Calculated properties

gas-phase reaction SnCl3I → SnCl3 + I by r²SCAN-D4//PBE0-D3(BJ) → bond dissociation enthalpy at 298 K 225.1 kJ/mol
rutile GeO2 [P42/mnm], N migration by the interstitial mechanism, path: the lowest for long-range travel, charge -1 by PBEsol (remark: not checked against measurements) → migration barrier 1.97 eV, migration volume (positive if pressure raises the barrier) -3.4 Å³, slope of the migration barrier with tensile biaxial strain in the (001) plane 190 meV/%, slope of the migration barrier with tensile strain under uniaxial stress along [100] (minimum over orientations) 22 meV/%, slope of the migration barrier with tensile strain under uniaxial stress along [100] (maximum over orientations) 73 meV/%
diffusion of the Al self-interstitial along the coincidence interface of Al3Sc(111) with O-terminated α-quartz SiO2(0001), lattices matched 3:4 by surface cells, in-plane rotation 30°, SiO₂ lattice strained to fit by 1.7% and 1.7% by PBEsol (remark: the same calculation in r2SCAN missed its lab check; an idealized interface; a lower structure may exist) → migration barrier (along [10-1]) 1.31 eV, migration barrier (along [-12-1]) 1.31 eV, migration barrier in the easiest direction minus the bulk's 1.27 eV, migration barrier in the easiest direction minus the bulk's, plus the segregation energy -1.59 eV
a-InGaZnO₄ obtained at a quenching rate of 270 K ps⁻¹, In atom (bonded to 6 O at 2.12 to 2.38 Å), sample 6, generated by quenching, no defect introduced by LAK on r²SCAN geometries (remark: such values missed their lab check, which had only other elements; a learned potential made the glass) → quadrupole coupling C_Q of ¹¹⁵In -220 MHz
cubic W [Im3̄m], migration of a substitutional Ni impurity atom into a neighboring V_W, jump vector (0.5, 0.5, 0.5) in fractional coordinates, jump length 2.74 Å by PBEsol (remark: not checked against measurements; not relaxed in its magnetic state) → energy barrier 0.69 eV
gaseous MnI(CO), name: carbonyliodomanganese by B2GP-PLYP-D3(BJ)//ωB97X-D3(BJ) (remark: not checked against measurements; spin-contaminated) → vertical ionization energy 7.19 eV, adiabatic ionization energy 6.71 eV, adiabatic electron affinity 1.19 eV
a-Zr₂Al₂O₇, one H2O molecule, site of lowest insertion energy in one supercell, nearest atom of the unperturbed glass 2.06 Å from its center, tightest contact H–O 1.32 Å by rev-vdW-DF2 on r²SCAN+rVV10 geometries (remark: not checked against measurements; a learned potential made the glass; bonds of the glass change; for the intact gas, which may also react with the glass) → solution energy (from the free gas, negative if bound) -0.47 eV
Ru(0001): cyclo[C(CHCH)CHCHCHCH]* → cyclo[C(CHC)CHCHCHCH]* + H* by RPBE//rev-vdW-DF2 (remark: not checked against measurements) → reaction energy (each species adsorbed separately) -0.21 eV
isolated Mg⁰–Si⁰ atom pair, lowest-energy electronic solution found, vs. two non-interacting atoms by scalar-relativistic MP2 (remark: not checked against measurements) → interaction energy (0.8 Å apart) 103.8 eV, interaction energy (0.9 Å apart) 67.23 eV, interaction energy (1 Å apart) 45.76 eV, interaction energy (1.1 Å apart) 32.43 eV, interaction energy (1.2 Å apart) 23.64 eV, interaction energy (1.3 Å apart) 17.49 eV
c-Si, substitutional Al paired with Co in an interstitial position, charge 0, spin 1, about C3v symmetry, nucleus: Co with 1 Al at 2.42 Å and 9 Si at 2.47 to 2.77 Å, part of the defect and with the most spin by PBEsol on HSE06 geometries (remark: transition-metal guests' couplings missed their lab check; the orbital term is left out, and may be large) → isotropic ⁵⁹Co hyperfine coupling a -92.9 MHz, axial ⁵⁹Co hyperfine coupling b (A∥ = a + 2b) 12.4 MHz
B2 ScAg by PBEsol + Boltzmann transport with electron-phonon scattering (remark: the same calculation in r2SCAN missed its lab check on Hall coefficients for a constant mean free path) → ordinary weak-field Hall coefficient at 295 K (negative if electron-like) 0.475 ×10⁻¹⁰ m³/C, phonon-limited Hall mobility at 295 K 2.2 cm²/(V s)
a-C:H (36 at.% H, C₉₆H₅₄), one NH3 molecule by r²SCAN+rVV10 (remark: not checked against measurements; the glass is a bond-switching model; for the intact gas, which may also react with the glass) → solution energy at the lowest site (from the free gas, negative if bound, median over 5 cells) -0.48 eV, solution energy at the lowest site with zero-point energy (from the free gas, negative if bound, median over 5 cells) -0.44 eV